Simulation summary

optB88-vdW//r2SCAN+rVV10 predicts that the reaction Ta(NMe2)5 → Ta(NMe2)4* + NMe2* (Ta(NMe2)5 = pentakis(dimethylamido)tantalum) at a full inhibitor layer of acetylacetone (enol) (bound by Hacac → C5H7O2* + ½ H2; 2.5 per nm²), less one molecule per cell, on clean Ru(0001) surface (1.57 nm² cell) (remark: not checked against measurements; a product has no bond to the surface, and might desorb) has an adsorbed-product state energy with respect to the isolated reactants of -0.13 eV.
RPBE//rev-vdW-DF2 predicts that the reaction Mo((CH3)3CN)* → Mo* + (CH3)3CN* on Mo(110) precovered with 10.7 O per nm² (1.12 nm² cell) (remark: this method puts whole depositions too far uphill; the layer rearranges into a higher form than its reference, and a lower one may exist; the layer has a lower arrangement that the search missed) has a ΔE of reaction with adsorbates at infinite separation of -0.51 eV.